Computed values

Formula, Symmetry, Case, Functional, Remark, Result
tetragonal P42/nmc ZrO2 with Sc substituting 6.25% of the cation sites and charge-compensating vacancies on 1.56% of the O sites, -, "εxx = εyy = -1% referred to the polar phase's (111) plane, this phase's own lowest-energy orientation, one SQS realization, Zr30Sc2O63", GGA-PBEsol, not checked against measurements, minimum pseudocubic lattice parameter 5.057 angstrom; middle pseudocubic lattice parameter 5.061 angstrom; longest pseudocubic lattice constant 5.159 angstrom
polar orthorhombic ZrO2 (space group 29) with cation-site La at 6.25% and compensating O vacancies on 1.56% of the O sublattice, -, "one Zr30La2O63 quasi-random supercell as a single-domain (111) film, equibiaxial strain of -1%, Voigt axes set with 1 on the long axis and 3 on the polarization vector counted from the fluorite structure", LDA, not checked against measurements, C44 83 GPa; C55 83 GPa; C66 114 GPa
polar orthorhombic (Pca21) ZrO2 with Gd on 6.25% of the cation sites and compensating vacancies on 1.56% of the O sites, -, "(001) film at -2% biaxial strain, one quasi-random Zr30Gd2O63 cell, uniform polarization reversal with the polar and spacer layers swapping roles", LDA, not checked against measurements, "ΔEsw (switching barrier) 22.7 meV per formula unit; energy difference between the reversed and initial states at fixed dopant positions 17.5 meV per formula unit; spontaneous polarisation along c, taken as half the switched charge 46.6 μC/cm2"
TiN(001)/m-HfO2(010)/TiN(001) stack, -, Ti atom (bonded to 1 H at 1.71 Å and 6 N at 2.11 to 2.17 Å; bonded to the added H; 2.1 Å into the electrode from the electrode's outer plane) at interstitial H (3.1 Å into the electrode from the electrode's outer plane) in a stack, LAK ΔSCF on r²SCAN geometries, "atoms' shifts narrowly missed their lab check; one small model of the interface; the stack has a lower, rebuilt form", defect-induced shift in the Ti 2p binding energy of the same atom -0.01 eV
am-In2O3, -, "O atom (of a hydroxyl; neighbours In at 2.21 Å (which has 5 O), In at 2.22 Å (5 O), In at 2.28 Å (5 O); H at 0.972 Å; 0.97 Å from the defect) at an O vacancy holding two H (charge +2; as one H on metal and a hydroxyl; the missing O was bonded to 4 In; nearest metals In at 2.1 Å, In at 2.5 Å, In at 2.8 Å, In at 2.9 Å and In at 3.5 Å)", r²SCAN ΔSCF, "a learned potential made the glass; without the cell's charged background, about 0.2 eV higher per unit of positive charge", "O 1s chemical shift in binding energy, referenced to the average of all O sites in the defect-free film 2.65 eV"
regular Si-Si bond with added H near the interface of SiO2 on Si(001), -, "d_int = 0.2 Å (in a-SiO2, from interface #2)", HISS, one site in one model; the passivant doesn't stay bonded at the defect; the defect moves or rebonds away from this site; the same calculation in HSE06 missed its lab check, +1/-1 CTL with respect to the VBM of Si 1.07 eV
monoclinic zirconia, -, "carbon–carbon defect pair (C_O–C_O), ground-state structure at each charge state q", r²SCAN, not checked against measurements, "Ω_rel at q = 0 9.2 Å³; dE_f/dε for biaxial strain in the (001) plane, tension positive, q = 0 -51 meV/%; dE_f/dε (uniaxial stress ∥ [100], tensile ε > 0, q = 0) 8 meV/%"
clean Au(111) single-crystal surface, -, "ordered monolayer of the phosphonic acid C8H19O3P (R-PO(OH)2 → RPO3H* + ½ H2, R = octyl), areal density 4.58 nm⁻², 1-molecule supercell", optB88-vdW on rev-vdW-DF2 geometries, not checked against measurements; without the herringbone reconstruction, reaction energy per molecule relative to the uncoated surface and gas-phase molecules (negative = favorable) -1.43 eV
wurtzite ZnO with Li on 4.17% of the cation sites and Sc on 4.17% of the cation sites, -, "stress-free, one quasi-random Zn44Li2Sc2O48 cell", HSE, the same calculation in r2SCAN+rVV10 missed its lab check, "ε∞ (E ⊥ c) 3.65; electronic contribution-only relative permittivity ε∞,33, 3 ∥ c 3.71"
amorphous SiO2 with 4.1 OH per nm², -, "reaction [C2H3O2]* + Hf(NEtMe)4 → NEtMe* + [C2H3O2]Hf(NEtMe)3 (Hf(NEtMe)4 = tetrakis(ethylmethylamido)hafnium) at a full inhibitor layer of acetic acid (bound by AcOH + OH* → C2H3O2* + H2O; 3.4 per nm²), less one molecule per cell,, 1.45 nm² cell", optB88-vdW//r²SCAN+rVV10, "not checked against measurements; from a constrained structure, not a true saddle; one patch of a glass that a learned potential made; the slab has a lower form", transition-state energy referenced to the reactants at infinite separation -0.66 eV; Ea from the adsorbed state 0.56 eV
GaN(0001) surface with 3/4 of the topmost Ga atoms terminated by OH and the remaining 1/4 by H2O, -, surface N atom (bonded to 4 Ga; 2.5 Å below the surface's top heavy atom; one of 12 alike), PBEsol ΔSCF on r²SCAN+rVV10 geometries, "its lab check passed, but had no case like this; the slab has an unscreened polarization field; the surface is metastable, as it has a lower form; the slab's own field lowers the top's lines by roughly 0.2 eV against the substrate's", ΔBE(N 1s) vs. the substrate peak 0.02 eV
gaseous AlH2(Me-amd), -, "10 Pa in 100 Pa of N2, Me-amd: N,N'-dimethylacetamidinate", unimolecular rate theory on ωB97M-V//PBE0-D3(BJ), this method missed its lab check on main-group rates, "log10 of the total first-order rate constant for one-step unimolecular decomposition, in s⁻¹, at 100 °C -19.0; log10 of the total first-order rate constant for one-step unimolecular decomposition, in s⁻¹, at 200 °C -12.5; log10 of the total first-order rate constant for one-step unimolecular decomposition, in s⁻¹, at 300 °C -8.2; log10 of the total first-order rate constant for one-step unimolecular decomposition, in s⁻¹, at 400 °C -5.2; temperature at which the total single-step unimolecular decomposition rate constant reaches 0.01 s⁻¹ 545 °C"
4H-silicon carbide, -, "fluorine–vacancy defect pair (F_C–V_Si), 4H polytype, charge +1, spin 1, on the hexagonal site of Si and the quasi-cubic site of C, about Cs symmetry, nucleus: F with 2 Si at 1.88 Å, part of the defect, 3.27 Å from the atom with the most spin", PBEsol on HSE06 geometries, -, atomic spin population (Voronoi partitioning) 0.007 electrons
reactant complex of the gas-phase reaction Hf(CH3O)3Cp + SiH(NH2)3 → HfH(CH3O)3 + Si(NH2)3(cyclo[CHCHCHCHCH]), -, singlet; second reactant: a molecular model of a hydride on nitride; surface modeled: silicon nitride, ωB97X-D3(BJ), -, "ΔS(298 K, 1 bar) relative to separated reactants -222.0 J/(mol K); Hf–N distance for the extra bond between the two reactants 2.32 angstrom; MBO(Hf–N) for the additional bond between reactants 1 and 2 0.47; O–Si distance for the extra bond between the two reactants 2.02 angstrom; MBO(O–Si) for the additional bond between reactants 1 and 2 0.42; Hirshfeld charge of the first reactant fragment 0.03 e"
InGaZnO4 in non-crystalline form, -, "one H2O molecule, static, min.-energy site, 1 cell, d(center–nearest atom) = 2.05 Å in pristine glass, min. contact d(H···O) = 1.31 Å", r²SCAN+rVV10, "a learned potential made the glass; bonds of the glass change; for the intact gas, which may also react with the glass", highest harmonic frequency of the guest (host atoms fixed) 3120 cm^-1; 2nd highest harmonic frequency from the guest-only partial Hessian 1880 cm^-1; harmonic wavenumber ν̃ of the 3rd highest guest mode in a rigid glass matrix 1540 cm^-1; 4th largest harmonic wavenumber of the guest species with the host immobilized 1240 cm^-1; 5th largest harmonic wavenumber of the guest species with the host immobilized 1010 cm^-1; 6th largest harmonic wavenumber of the guest species with the host immobilized 900 cm^-1
gas-phase reaction InCl2(NH2) → InCl2 + NH2, -, -, a collision-limit estimate on ωB97M(2)//PBE0-D3(BJ), not checked against measurements, log10 of the upper limit to the high-pressure-limit rate constant (s⁻¹) at 200 °C -14.6; log10 of the upper limit to the high-pressure-limit rate constant (s⁻¹) at 300 °C -9.0; log10 of the upper limit to the high-pressure-limit rate constant (s⁻¹) at 400 °C -5.0
"SiH4 on a (2×2)-O overlayer at hcp hollows on Ru(0001), θ_O = 1/4 ML", -, "coverage 0.99 per nm², reacted: split into SiH2 (on Ru) and 2 × H (on Ru), 2 Si-H bonds opened", RPBE, -, shortest bond from adsorbate Si to surface Ru 2.35 angstrom
Y/Ta co-doped orthorhombic Pbcn Hf0.5Zr0.5O2 with 6.25% Y and 6.25% Ta on the cation sites, -, "unstressed, disorder represented by a single Hf14Zr14Y2Ta2O64 quasirandom cell", r²SCAN+rVV10, -, ECN of Y 5.9; mean bond length at Y sites 2.226 angstrom; ECN of Hf 5.8; mean bond length at Hf sites 2.080 angstrom; ECN of Zr 5.8; mean bond length at Zr sites 2.095 angstrom
C5Me5H adsorbed on bare Cu(111), -, "intact molecule, surface coverage 1.14 nm^-2", r²SCAN+rVV10, -, "shortest bond from adsorbate H to surface Cu 2.08 angstrom; largest change in C-H bond length on adsorption 0.018 angstrom; largest C-C bond length change, adsorbed minus free molecule 0.010 angstrom"
Al(Me-amd)(CH3)2 on Al3Sc(111) terminated by both Al and Sc, -, "Me-amd: N,N'-dimethylacetamidinate", detailed balance with unit sticking on rev-vdW-DF2, this method missed its lab check on binding energies, common logarithm of the desorption rate coefficient k_des in s⁻¹ at 200 °C 7.6; common logarithm of the desorption rate coefficient k_des in s⁻¹ at 300 °C 9.9; common logarithm of the desorption rate coefficient k_des in s⁻¹ at 400 °C 11.5
HF2⁻-induced splitting of the Si–N bond of the water-solvated silicon nitride cluster Si(OH)F2-NHSiH3, -, "3 additional explicit water molecules, 1 M etchant, associative mechanism", ωB97M-V/SMD//B3LYP-D4, this method missed its lab check, "electronic energy of the reactant complex relative to the isolated reactants -50.5 kJ/mol; ΔE‡_el (separated reactants → TS1, Si-F bond formation) -43.0 kJ/mol; relative electronic energy of the first intermediate (adduct, separated reactants = 0) -79.5 kJ/mol; TS2 electronic energy (H transfer, vs. free reactants) -69.8 kJ/mol; Eel(INT2, adduct) − Eel(separated reactants) -81.8 kJ/mol; electronic energy of the post-reaction complex with respect to the separated reactants -123.3 kJ/mol"
amorphous In-Zn-O with In:Zn = 1:2, -, "O atom (bonded to 4 In; 2.64 Å from the defect) at an O vacancy (charge 0; the missing O was bonded to 2 In and 2 Zn; nearest metals In at 1.5 Å, Zn at 1.9 Å, In at 2.6 Å, Zn at 3.0 Å and Zn at 3.0 Å)", HSE06 on r²SCAN geometries, such values missed their lab check; a learned potential made the glass, NQCC C_Q for ¹⁷O 3.51 MHz
O vacancy in amorphous In–Zn–O with a cation ratio In:Zn of 2:1, -, "168-atom supercell, sample 3, EF at the CBM, referenced to ½O2", HSE06 (relaxed in HSE06), a learned potential made the glass; not checked against measurements, "formation energy E^f[X^q] of the lowest-energy site, q = 0 2.01 eV"
molybdenum, "Im-3m, #229", "stretched along [110], otherwise unconstrained", r²SCAN, -, transverse strain along [001] at 15% tensile strain -2.1 %; transverse strain along [001] at 17.5% tensile strain -2.5 %; transverse strain along [001] at 20% tensile strain -2.7 %